r2SCAN+rVV10 gives C$_{6}$H$_{8}$O$_{4}$ (No. 1) a density of states effective mass for electrons of 4.3 mₑ, a N$_{c}$ at 300 K of 2.3e+20 per cm³, a CB1–CB2 separation of 2.79 eV, a hole effective mass of 7.6 mₑ, a hole density-of-states effective mass of 6.8 mₑ and an effective density of states at the valence band edge at 300 K of 4.4e+20 per cm³.
r2SCAN gives F$_{11}$YZr$_{2}$ (No. 72) a density of states effective mass for electrons of 5.0 mₑ, a N$_{c}$ at 300 K of 2.8e+20 per cm³, a CB1–CB2 separation of 0.06 eV, a hole effective mass of 9.5 mₑ, a hole density-of-states effective mass of 9.9 mₑ and an effective density of states at the valence band edge at 300 K of 7.9e+20 per cm³.
r2SCAN+rVV10 gives Cl$_{6}$KReTl (No. 163) a density of states effective mass for electrons of 16 mₑ, a N$_{c}$ at 300 K of 1.6e+21 per cm³, an energy difference from the first conduction band to the next with the same spin of 0.00 eV, a hole effective mass of 5.4 mₑ, a hole density-of-states effective mass of 6.2 mₑ and an effective density of states at the valence band edge at 300 K of 3.9e+20 per cm³.
r2SCAN gives MgO$_{6}$Pd$_{3}$ (No. 65) a density of states effective mass for electrons of 2.8 mₑ, a N$_{c}$ at 300 K of 1.2e+20 per cm³, a CB1–CB2 separation of 0.04 eV, a hole effective mass of 1.5 mₑ, a hole density-of-states effective mass of 4.5 mₑ and an effective density of states at the valence band edge at 300 K of 2.4e+20 per cm³.
r2SCAN gives Ba$_{3}$La$_{3}$NbO$_{18}$Ti$_{4}$ (No. 160) a density of states effective mass for electrons of 5.6 mₑ, a N$_{c}$ at 300 K of 3.3e+20 per cm³, a CB1–CB2 separation of 0.00 eV, a hole effective mass of 4.3 mₑ, a hole density-of-states effective mass of 5.6 mₑ and an effective density of states at the valence band edge at 300 K of 3.3e+20 per cm³.
r2SCAN+rVV10 predicts that Ba$_{2}$HfS$_{2}$Se$_{2}$ (No. 139) has a density of states effective mass for electrons of 0.92 mₑ, a N$_{c}$ at 300 K of 2.2e+19 per cm³, a CB1–CB2 separation of 0.82 eV, a hole effective mass of 0.90 mₑ, a hole density-of-states effective mass of 2.1 mₑ and an effective density of states at the valence band edge at 300 K of 7.8e+19 per cm³.
r2SCAN+rVV10 predicts that Cs6H3IBr2 (C2/m) has a density of states effective mass for electrons of 0.54 mₑ, a N$_{c}$ at 300 K of 9.8e+18 per cm³, a CB1–CB2 separation of 0.34 eV, a hole effective mass of 13 mₑ, a hole density-of-states effective mass of 12 mₑ and an effective density of states at the valence band edge at 300 K of 1e+21 per cm³.
r2SCAN+U gives FeBO$_{3}$ (ferric borate) (No. 14) a density of states effective mass for electrons of 20 mₑ, a N$_{c}$ at 300 K of 2.3e+21 per cm³, an energy difference from the first conduction band to the next with the same spin of 0.00 eV, a hole effective mass of 4.6 mₑ, a hole density-of-states effective mass of 9.7 mₑ and an effective density of states at the valence band edge at 300 K of 7.6e+20 per cm³.
r2SCAN+rVV10 gives C$_{16}$H$_{12}$N$_{2}$O$_{6}$Zn (No. 2) a density of states effective mass for electrons of 3.9 mₑ, a N$_{c}$ at 300 K of 2e+20 per cm³, a CB1–CB2 separation of 0.06 eV, a hole effective mass of 28 mₑ, a hole density-of-states effective mass of 8.4 mₑ and an effective density of states at the valence band edge at 300 K of 6.2e+20 per cm³.
r2SCAN+rVV10 predicts that CeNa$_{2}$Pb$_{3}$Se$_{6}$ (No. 12) has a density of states effective mass for electrons of 33 mₑ, a N$_{c}$ at 300 K of 4.7e+21 per cm³, a CB1–CB2 separation of 0.10 eV, a hole effective mass of 0.78 mₑ, a hole density-of-states effective mass of 0.86 mₑ and an effective density of states at the valence band edge at 300 K of 2e+19 per cm³.
r2SCAN predicts that H$_{6}$Na$_{2}$Pd (No. 225) has a density of states effective mass for electrons of 0.92 mₑ, a N$_{c}$ at 300 K of 2.2e+19 per cm³, a CB1–CB2 separation of 3.60 eV, a hole effective mass of 1.1 mₑ, a hole density-of-states effective mass of 8.7 mₑ and an effective density of states at the valence band edge at 300 K of 6.5e+20 per cm³.
r2SCAN+rVV10 gives Cl$_{6}$CsCu (No. 2) a density of states effective mass for electrons of 11 mₑ, a N$_{c}$ at 300 K of 8.8e+20 per cm³, a CB1–CB2 separation of 1.63 eV, a hole effective mass of 3.8 mₑ, a hole density-of-states effective mass of 8.0 mₑ and an effective density of states at the valence band edge at 300 K of 5.7e+20 per cm³.
r2SCAN+rVV10 predicts that C$_{10}$H$_{15}$ClCuN$_{2}$O$_{2}$S (No. 2) has a density of states effective mass for electrons of 15 mₑ, a N$_{c}$ at 300 K of 1.5e+21 per cm³, an energy difference from the first conduction band to the next with the same spin of 1.31 eV, a hole density-of-states effective mass of 14 mₑ, an effective density of states at the valence band edge at 300 K of 1.3e+21 per cm³ and a ΔE to next VB (same spin) of 0.62 eV.
r2SCAN predicts that Al$_{2}$As$_{2}$Ga$_{2}$O$_{9}$ (No. 55) has a density of states effective mass for electrons of 0.85 mₑ, a N$_{c}$ at 300 K of 2e+19 per cm³, a CB1–CB2 separation of 0.81 eV, a hole effective mass of 4.6 mₑ, a hole density-of-states effective mass of 6.9 mₑ and an effective density of states at the valence band edge at 300 K of 4.5e+20 per cm³.
r2SCAN gives F$_{5}$NaORb$_{2}$Ti (No. 107) a density of states effective mass for electrons of 20 mₑ, a N$_{c}$ at 300 K of 2.3e+21 per cm³, a CB1–CB2 separation of 0.73 eV, a hole effective mass of 6.9 mₑ, a hole density-of-states effective mass of 11 mₑ and an effective density of states at the valence band edge at 300 K of 9.1e+20 per cm³.
r2SCAN+rVV10 gives Fr2PaBr6 (Fm-3m) a density of states effective mass for electrons of 7.6 mₑ, a N$_{c}$ at 300 K of 5.3e+20 per cm³, an energy difference from the first conduction band to the next with the same spin of 0.00 eV, an energy separation to the opposite-spin conduction band minimum of 0.49 eV, a hole density-of-states effective mass of 22 mₑ and an effective density of states at the valence band edge at 300 K of 2.5e+21 per cm³.
r2SCAN gives monoclinic LiO$_{2}$Y a density of states effective mass for electrons of 0.50 mₑ, a N$_{c}$ at 300 K of 8.9e+18 per cm³, a CB1–CB2 separation of 1.06 eV, a hole effective mass of 1.9 mₑ, a hole density-of-states effective mass of 5.8 mₑ and an effective density of states at the valence band edge at 300 K of 3.5e+20 per cm³.
r2SCAN+rVV10 gives KCePo2 (R-3m) a density of states effective mass for electrons of 22 mₑ, a N$_{c}$ at 300 K of 2.6e+21 per cm³, an energy difference from the first conduction band to the next with the same spin of 0.00 eV, a hole density-of-states effective mass of 28 mₑ, an effective density of states at the valence band edge at 300 K of 3.7e+21 per cm³ and a ΔE to next VB (same spin) of 0.49 eV.
r2SCAN predicts that Ba$_{3}$LiO$_{9}$Ru$_{2}$ (No. 63) has a density of states effective mass for electrons of 7.5 mₑ, a N$_{c}$ at 300 K of 5.1e+20 per cm³, an energy difference from the first conduction band to the next with the same spin of 0.00 eV, a hole effective mass of 4.8 mₑ, a hole density-of-states effective mass of 4.9 mₑ and an effective density of states at the valence band edge at 300 K of 2.7e+20 per cm³.
r2SCAN gives CaCu$_{3}$Ga$_{2}$O$_{12}$Ru$_{2}$ (No. 12) a density of states effective mass for electrons of 0.96 mₑ, a N$_{c}$ at 300 K of 2.4e+19 per cm³, an energy difference from the first conduction band to the next with the same spin of 0.25 eV, an energy separation to the opposite-spin conduction band minimum of 0.57 eV, a hole effective mass of 0.52 mₑ and a hole density-of-states effective mass of 1.2 mₑ.
r2SCAN predicts that AuScAs2O7 (C2) has a density of states effective mass for electrons of 0.55 mₑ, a N$_{c}$ at 300 K of 1e+19 per cm³, a CB1–CB2 separation of 1.56 eV, a hole effective mass of 4.8 mₑ, a hole density-of-states effective mass of 8.3 mₑ and an effective density of states at the valence band edge at 300 K of 5.9e+20 per cm³.
r2SCAN+rVV10 predicts that Sr2HgSbAs (Cmc21) has a density of states effective mass for electrons of 0.089 mₑ, a N$_{c}$ at 300 K of 6.6e+17 per cm³, a CB1–CB2 separation of 0.54 eV, a hole effective mass of 0.43 mₑ, a hole density-of-states effective mass of 0.74 mₑ and an effective density of states at the valence band edge at 300 K of 1.6e+19 per cm³.
r2SCAN gives LiBa4Bi3O12 (Im-3m) a density of states effective mass for electrons of 0.33 mₑ, a N$_{c}$ at 300 K of 4.7e+18 per cm³, a CB1–CB2 separation of 3.59 eV, a hole effective mass of 2.7 mₑ, a hole density-of-states effective mass of 6.4 mₑ and an effective density of states at the valence band edge at 300 K of 4e+20 per cm³.
r2SCAN gives Na2Sn2Ge2O7 (P-3) a density of states effective mass for electrons of 0.88 mₑ, a N$_{c}$ at 300 K of 2.1e+19 per cm³, a CB1–CB2 separation of 2.31 eV, a hole effective mass of 0.98 mₑ, a hole density-of-states effective mass of 0.95 mₑ and an effective density of states at the valence band edge at 300 K of 2.3e+19 per cm³.